Calculated properties

Compound; System; Theory; Remark; Result
ionizing electron–WCl₄(OH) collision in the gas phase that yields the WCl₄ cation, a neutral OH fragment and 2 free electrons; -; PBE0-D3(BJ)//ωB97X-D3(BJ); not checked against measurements; 0 K thermochemical threshold energy 11.55 eV
[Co(C₂O₄)₂(H₂O)₂]²⁻ in aqueous solution; "octahedral, quartet, ligand bound by 4 carboxyl O; ligand, in any protonation state: oxalate"; B3LYP-D4/C-PCM with no outer waters; -; "bond distance from cobalt to the nearest carboxyl oxygen of the ligand 2.076 Å; length of the longest cobalt–carboxyl oxygen bond 2.101 Å; shortest Co–O(water) distance 2.166 Å; maximum Co–O distance to coordinated water 2.175 Å"
near-interfacial N-vacancy defect in a stack of hexagonal BN on single-layer MoS₂; 5.1 Å into the h-BN from interface 2, at a site bonded to 3 B; r²SCAN+rVV10; "one site in one model; shallow levels aren't counted"; thermodynamically stable charge state over the entire 1L-MoS₂ band gap 1 e
surface-hydroxylated m-HfO₂(001) (7.6 OH_br/nm²); "surface O atom (bonded to H and 2 Hf, and to Hf of the adsorbate; 0.1 Å above the adsorbate-free surface's top heavy atom) beside the adsorbed product of the step O-H* + HfCl4 → O-HfCl3* + HCl, coverage 0.95 per nm²"; HSE06 ΔSCF on r²SCAN+rVV10 geometries; "its lab check passed, but had no case like this; the product may have lower forms"; "oxygen 1s ionisation energy referred to the adsorbate-free surface's vacuum level after calibration against a single measured line 537.51 eV; XPS chemical shift of O 1s from the substrate component 2.20 eV"
CH₃CH(CH₃)CHC(CH₃)CH₃(ads) on Ru(101̄1); -; r²SCAN+rVV10//rev-vdW-DF2; the same calculation in rev-vdW-DF2 missed its lab check on binding energies; "harmonic ΔG_ads at 200 °C, 10 Pa -0.49 eV; harmonic ΔG_ads at 300 °C, 10 Pa -0.19 eV; harmonic ΔG_ads at 400 °C, 10 Pa 0.11 eV"
(110)-oriented CuI surface; reaction Cu(CO)* + I* → Cu vacancy + CuI(CO)(g) at a top Cu atom (originally bonded to 3 I), 1.52 nm² cell; r²SCAN+rVV10; "not checked against measurements; includes a rearrangement of the surface; the vacancy's form may be peculiar to r2SCAN+rVV10"; desorption energy of the etching product 2.59 eV
Si₀.₅Ge₀.₅(100)-(2×1) with one Cl on each dimer atom, after exchanging 3.3 Cl per nm² for F; reaction Cl(surface) + 1/2 F2(g) → F(surface) + 1/2 Cl2(g), 1.23 nm² cell; r²SCAN+rVV10; "this method missed its lab check on metals; one random arrangement of the alloy"; coverage-averaged reaction energy, 0 → this coverage -2.02 eV
amorphous Si3N4 with 4.3 NH2 and 4.3 NH per nm²; "reaction N-H* + Hf(NEtMe)4 → N-Hf(NEtMe)3* + HNEtMe (Hf(NEtMe)4 = tetrakis(ethylmethylamido)hafnium) at a full inhibitor layer of acetic acid (bound by AcOH + NH2* → C2H3O2* + NH3; 4.3 per nm²), 1.16 nm² cell"; HSE06-D3(BJ)//r²SCAN+rVV10; "not checked against measurements; its edge-sharing tetrahedra may be unusually reactive; one patch of a glass that a learned potential made; the slab has a lower form"; "ETS − E(separated reactants) 0.98 eV; ETS(inhibited) − ETS(uninhibited), each at its best site 1.88 eV; adsorbed-product state energy with respect to the isolated reactants 0.58 eV; reaction energy from the separated reactants to the separated products -0.34 eV"
surface scission of the Al–N(CH₃)₃ bond, Al(N(CH₃)₃)* → Al* + N(CH₃)₃*, on CoAl(110) with mixed Al/Co termination; -; r²SCAN+rVV10//rev-vdW-DF2; "the same calculation in rev-vdW-DF2 missed its lab check; the slab's lower magnetic state isn't used"; activation energy from the adsorbed reactant 1.30 eV
bulk Ge (Fd-3m) containing C_Ge defects at a site fraction of 0.781% (3.4×10²⁰ cm⁻³); periodic array of neutral dopants, at the undoped r2SCAN lattice, no spin-orbit coupling, conduction band edge taken at L; TASK on r²SCAN geometries; "the same calculation in HSE06 missed its lab check; other states lie between the host-like edges; the band edge that is followed isn't the host's outermost in this method"; computed bandgap shift upon doping, measured between the host-like band edges -0.060 eV
precursor complex in the gas-phase ligand metathesis of MoOCl₃ with AlH(CH₃)₂ giving MoH(O)Cl₂ and Al(CH₃)₂Cl; doublet; PW6B95-D3(BJ)//ωB97X-D3(BJ); not checked against measurements; 298 K enthalpy referenced to the isolated reactants -135.9 kJ/mol
neutral Kr atom interacting with a neutral Xe atom in vacuum; lowest electronic state found; scalar-relativistic r²SCAN; -; "highest occupied molecular orbital (HOMO) energy at r = 0.7 Å -3.72 eV; highest occupied molecular orbital (HOMO) energy at r = 0.8 Å -3.14 eV; highest occupied molecular orbital (HOMO) energy at r = 0.9 Å -2.78 eV; highest occupied molecular orbital (HOMO) energy at r = 1 Å -2.39 eV; highest occupied molecular orbital (HOMO) energy at r = 1.1 Å -1.99 eV; highest occupied molecular orbital (HOMO) energy at r = 1.2 Å -2.63 eV"
vacancy-compensated Ni-doped Pca2₁ Hf₀.₅Zr₀.₅O₂, Ni on 9.38% of cation sites and vacancies on 4.69% of O sites; stress-free, one quasi-random Zr15Hf14Ni3O61 cell; DFT-PBEsol; not checked against measurements; "unit-cell edge length a 5.206 Å; lattice constant b 5.026 Å; c-axis length 5.055 Å"
wurtzite-type GaN with indium substituted on 33.3% of the cation sites; (0001) film at 0% biaxial strain, one quasi-random Ga32In16N48 cell; r²SCAN+rVV10; -; "Bader charge of Ga (average) 1.66 e; Bader charge of In (average) 1.56 e; Bader charge of N (average) -1.62 e"
intermediate 2 of the aqueous Ga(OH)₂(H₂O)-PH₂ + HF reaction (Ga-P bond breaking, cluster model of GaP); "4 further explicit waters, etchant at 1 mol/L, a path on which the metal first binds the new group; at this point: with the bond whole and a new group other than water on the metal"; ωB97M-V/SMD//B3LYP-D4; -; "Wiberg bond order between the central Ga and the leaving P 0.42; partial charge on the central Ga from IAO population analysis 1.26 e; IAO atomic charge on the departing P atom 0.22 e; Ga–F Wiberg index for the newly created bond 0.53"
an adlayer of atomic Cl on Si/Ti-terminated C54-TiSi2(131) (axes a < b < c); 1.11 nm² cell; r²SCAN+rVV10//rev-vdW-DF2; not checked against measurements; "E_f per adsorbate at 0.9 nm⁻² (average, referenced to Cl₂(g)) -3.04 eV; E_f per adsorbate at 3.6 nm⁻² (average, referenced to Cl₂(g)) -2.81 eV; E_f per adsorbate at 5.4 nm⁻² (average, referenced to Cl₂(g)) -2.63 eV; E_f per adsorbate at 9.0 nm⁻² (average, referenced to Cl₂(g)) -2.20 eV; E_f per adsorbate at 10.0 nm⁻² (average, referenced to Cl₂(g)) -2.08 eV"